SevenNet-0 (machine-learned potential) gives Mg5S4Te (I-4m2) a bulk modulus B0 of 45 GPa.